First-principles data

[r2SCAN+U] orthorhombic SrFe3(PO4)3(1 1 0) slab [Imma], terminated by half a plane of Fe over O: filled surface states above valence top = 0.24 eV, tensile surface stress averaged over directions = 0.5 N/m
[DFT-r2SCAN] orthorhombic MgB2C2(1 1 2) slab [Cmce], terminated by half a plane of B4C2 over C: surface energy = 1.91 J/m²
[DFT-HSE06] monoclinic barium copper oxide Ba4Cu2O7(0 0 1) slab [P2_1/c], terminated by O over Ba, O and Cu, from the bulk band edges: electron affinity = 2.71 eV
[DFT-r2SCAN] hexagonal Mg3PdAu2Ga3 intermetallic [P-62m], (11-21) facet, terminated by half a plane of Pd over Ga: work function = 4.00 eV
[DFT-r2SCAN] B20 cobalt monosilicide, Sn in dilute solid solution (remark: it replaces Si; with a chemical potential of -0.96 eV for the replaced atom): heat of solution from its element = 1.77 eV
[DFT-r2SCAN] hexagonal titanium aluminum nitride Ti2AlN [P6_3/mmc], Au in dilute solid solution (remark: it replaces Al; with a chemical potential of -0.78 eV for the replaced atom): heat of solution from its element = -0.59 eV
[r2SCAN+rVV10] orthorhombic barium tin sulfide BaSnS3(1 1 2) slab [Pnma], terminated by 2 S over 2 S and Sn, from the bulk band edges: electron affinity = 4.39 eV
[r2SCAN with HSE06 band edges] orthorhombic SrSF [Cmce], fluorine vacancy (VF), optimal growth conditions for forming the defect: formation energy with Fermi level in mid gap = 1.13 eV
[r2SCAN+rVV10 with HSE06 band edges] monoclinic GeAsSe [C2/m], oxygen on the selenium site (OSe), optimal growth conditions for forming the defect: formation energy with Fermi level in mid gap = 0.90 eV
[r2SCAN with HSE06 band edges] orthorhombic perovskite calcium zirconate, fluorine on the oxygen site (FO), position 8d, fractional coordinates 0.2, 0.56, 0.7, growth limit with the lowest E_form for this defect (remark: further charges may be stable): formation energy with Fermi level in mid gap = -1.13 eV
[r2SCAN with HSE06 band edges] rhombohedral Sr6CaZr(BO3)6 [R-3], oxygen vacancy (VO), Wyckoff site 18f, x = 0.01, y = 0.26, z = 0.19, optimal growth conditions for forming this defect: formation energy with Fermi level in mid gap = 0.59 eV
[r2SCAN+rVV10] monoclinic C14H8Cu2N6O [C2/c], neutral carbon vacancy (VC), 8f (0.24, 0.24, 0.17), under carbon-rich growth conditions: change of net moment = 0.0 μB
[DFT-HSE06] K2NiF4-type calcium orthogermanate, calcium vacancy (VCa): transition level above valence band (+2/+1) = 0.28 eV, transition level below conduction band (+2/+1) = 4.81 eV
[DFT-r2SCAN] α-zinc metaphosphate, neutral phosphorus vacancy (VP), P-rich regime: unrelaxed formation energy = 15.49 eV, change of net moment = 1 μB
[DFT-HSE06] Mg0.75Ni0.25S [Fm-3m], random substitutional alloy: calculated band gap = 2.67 eV
[DFT-r2SCAN] ZnTa2O6 [P42/mnm], Ta and Zn on each other's sites, charge: 0: energy to exchange two nearby atoms = 0.83 eV